{"compound": "AlGe2Sb", "space_group": "I-42d", "system": "(001) in-plane biaxial strain of +1.6%", "method": "r2SCAN meta-GGA", "energy relative to the unstrained structure [meV per atom]": 4.215, "avg. in-plane stress (+ = tension) [GPa]": 1.566}
{"compound": "ZnTiN2", "space_group": "I-42d", "system": "shear strain of +1.12% between the [001] and [100] directions", "method": "DFT (PBEsol)", "energy relative to the unstrained structure [meV per atom]": 0.371, "shear stress τ [GPa]": 0.901}
{"compound": "Ga2AlBP4", "space_group": "Amm2", "system": "uniaxially strained by -1.5% along [010]", "method": "MACE-MPA-0 (machine-learned potential)", "energy relative to the unstrained structure [meV per atom]": 1.680, "uniaxial stress (tension positive) [GPa]": -1.950}
{"compound": "ordered Ga0.25Al0.75P0.5Sb0.5", "space_group": "P-4m2", "system": "under uniaxial strain of +2% in the [001] direction, other dimensions fixed", "method": "r²SCAN+D4+SOC", "energy relative to the unstrained structure [meV per atom]": 3.102, "uniaxial stress (tension positive) [GPa]": 2.042}
{"compound": "In3NAs2", "space_group": "P3m1", "system": "-1% biaxial strain in the (10-10) plane", "method": "PET-MAD-S 1.6 (machine-learned potential)", "energy relative to the unstrained structure [meV per atom]": 1.687, "avg. in-plane stress (+ = tension) [GPa]": -1.180}
{"compound": "wurtzite BP", "space_group": "P63mc", "system": "under uniaxial strain of +3% in the [11-20] direction, other dimensions fixed", "method": "PET-OMat-S+D3(BJ) (machine-learned potential)", "energy relative to the unstrained structure [meV per atom]": 12.01, "uniaxial stress (tension positive) [GPa]": 10.88}
{"compound": "SbS2", "space_group": "C2/m", "system": "(001) in-plane biaxial strain of -1%", "method": "r²SCAN+D3(BJ)", "energy relative to the unstrained structure [meV per atom]": 1.439, "avg. in-plane stress (+ = tension) [GPa]": -1.010}
{"compound": "α-B", "system": "uniaxially strained by +2.25% along [11-20]", "method": "MACE-MPA-0 (machine-learned potential)", "energy relative to the unstrained structure [meV per atom]": 2.640, "uniaxial stress (tension positive) [GPa]": 5.020}
{"compound": "Sr2TeI2", "space_group": "P-3m1", "system": "(0001) in-plane biaxial strain of +1%", "method": "r²SCAN+rVV10", "energy relative to the unstrained structure [meV per atom]": 0.882, "avg. in-plane stress (+ = tension) [GPa]": 0.358}
{"compound": "ZrSSe", "space_group": "P3m1", "system": "(0001) in-plane biaxial strain of +3%", "method": "r²SCAN+rVV10", "energy relative to the unstrained structure [meV per atom]": 19.27, "avg. in-plane stress (+ = tension) [GPa]": 4.087}
{"compound": "CaZrGeO5", "space_group": "C2/c", "system": "-0.8% biaxial strain in the (001) plane", "method": "rigid-ion Morse (force field)", "energy relative to the unstrained structure [meV per atom]": 1.239, "avg. in-plane stress (+ = tension) [GPa]": -1.828}
{"compound": "HfSi5C6", "space_group": "R3", "system": "(0001) in-plane biaxial strain of -1.5%", "method": "CHGNet 0.3.0 (machine-learned potential)", "energy relative to the unstrained structure [meV per atom]": 5.222, "avg. in-plane stress (+ = tension) [GPa]": -5.118}
{"compound": "α-Sn", "space_group": "Fd-3m", "system": "-1.2% biaxial strain in the (001) plane", "method": "GFN1-xTB (tight binding)", "energy relative to the unstrained structure [meV per atom]": 1.777, "avg. in-plane stress (+ = tension) [GPa]": -0.698}
{"compound": "ordered Mg0.5Zn0.5S0.75Se0.25", "space_group": "P3m1", "system": "under uniaxial strain of +2% in the [11-20] direction, other dimensions fixed", "method": "r2SCAN meta-GGA", "energy relative to the unstrained structure [meV per atom]": 2.677, "uniaxial stress (tension positive) [GPa]": 1.925}
{"compound": "Rb3NaAuICl2", "space_group": "Pm", "system": "shear strain of +1.5% between the [100] and [010] directions", "method": "PBEsol+D3", "energy relative to the unstrained structure [meV per atom]": 0.189, "shear stress τ [GPa]": 0.114}
{"compound": "ordered Sr0.25Ca0.75O", "space_group": "Pm-3m", "system": "+3% (001) biaxial strain, out-of-plane dimension fixed", "method": "rigid-ion Morse (force field)", "energy relative to the unstrained structure [meV per atom]": 19.29, "avg. in-plane stress (+ = tension) [GPa]": 6.449}